Calculated properties

Formula, Symmetry, Method, Remark, Mixing enthalpy with respect to I212121 YTiNO2 and I212121 YHfNO2 [meV per atom]
Y2HfTiN2O4, C2, optB88-vdW+U, doubtful: the cell and its end members may not have kept one structure, 3.899